Simulation summary

With RPBE, we obtain for W self-diffusion along the Σ3 (111)[1-10] symmetric tilt grain boundary in bcc W (remark: the same calculation in r2SCAN missed its lab check) an E_f(V_W) of 1.58 eV and a SIA formation energy of W of 1.10 eV.